We ran r²SCAN on HgIn₂S₄ (mercury indium sulfide) (I4̄2m) and found that its formation energy per atom is -0.60 eV atom⁻¹.
We ran r²SCAN on WO₃ (tungsten trioxide) (Pnma) and found that its formation energy per atom is -2.23 eV atom⁻¹. Experimentally, WO3 (P21/c) has a formation enthalpy of -201.45 kcal/mol (298 K, yellow form).
We ran PBE on NpOsPt (Cm) and found that its formation energy per atom is -0.28 eV atom⁻¹.
We ran PBE on LuCo₃Be₂ (P6/mmm) and found that its formation energy per atom is -0.28 eV atom⁻¹.
When RbCrH₂O (Ama2) is calculated with r²SCAN, the formation energy per atom is -0.93 eV atom⁻¹.
We ran r2SCAN+U+rVV10 on α-Sr2CrO4 (I4/mmm) and found that its formation energy per atom is -2.81 eV atom⁻¹.
We ran PBE on Li₄BO₂I₃ (Cm) and found that its formation energy per atom is -1.65 eV atom⁻¹.
When Li2RuOsO6 (R3) is calculated with r²SCAN, the formation energy per atom is -1.51 eV atom⁻¹.
When FeCr₂S₄ (iron chromium sulfide) (P3̄m1) is calculated with PBE, the formation energy per atom is -0.60 eV atom⁻¹. In the lab, FeCr2S4 (daubreelite, Fd-3m) shows a formation enthalpy of -566.8 kJ/mol (298.15 K).
When K₂Ti₅O₈N₂ (C2/m) is calculated with r2SCAN+rVV10, the formation energy per atom is -2.81 eV atom⁻¹.
When Cd2(OH)4·3H2O (C2) is calculated with r2SCAN+D3, the formation energy per atom is -1.11 eV atom⁻¹.
When Cs2KYCl6 (Fm-3m) is calculated with HSE06, the formation energy per atom is -2.33 eV atom⁻¹.